Calculated properties

At the BEEF-vdW level, a Sn-on-Co substitution in Co8PdS8 [I4/mmm] (1 in 16) (remark: doubtful: it includes the strain energy of another functional's geometry) shows a substitution energy of 2.8 eV.
According to SevenNet-l3i5 (machine-learned potential), a Cu-on-Pd substitution in MgPd2Pt [P4/mmm] (1 in 16) has a substitution energy of 0.1 eV.
According to r2SCAN+rVV10, a Cr-on-Zn substitution in stannite-type Cu2S4SnZn (1 in 5) has a substitution energy of 0.7 eV.
At the DFT-HSE06 level, a Pb-on-Ga substitution in BaGa4Zn3 [P4/mmm] (1 in 16) (remark: doubtful: it includes the strain energy of another functional's geometry) shows a substitution energy of 0.3 eV.
According to DFT-r2SCAN, a Ga-on-In substitution (site 1 of 6) in AsIn3N2 [P3m1] (1 in 18) has a substitution energy of -0.9 eV.
At the DFT-PBEsol level, N substituting for O in Cs2MoOBr5 [I4mm] (1 in 4) shows a substitution energy of 3.1 eV.
At the MS0 level, W substituting for Mo (next to 4 S and 2 Se) in Mo3ReS4Se4 [Imm2] (1 in 6) (remark: doubtful: it includes the strain energy of another functional's geometry) shows a substitution energy of 0.3 eV.
At the DFT-PBEsol level, Fe substituting for W in WAl5 [P6322] (1 in 6) shows a substitution energy of 0.5 eV.